According to r2SCAN+U, CaMn₂F₆ in P4₂/mnm has a largest spin moment within a sphere of 4.27 μB and a best other order less best altermagnet of 0.0 meV per magnetic atom.